We ran HSE06 on the (0 0 1) facet of monoclinic AuO (No. 15) (t_film = 5.1 Å) and found that its theoretical band gap is 0.8 eV.
We ran BEEF-vdW on the (100) surface of RaBe2P2 (I4/mmm) (11.3 Å film) and found that its theoretical band gap is 0.5 eV.